Compound & Case & Functional & Remark & Formation energy [eV/atom] \\
\hline
GaInSeS & two-dimensional (2D) nanosheet & PBEsol+D3 & doubtful: it includes the strain energy of another functional's geometry & -0.53 \\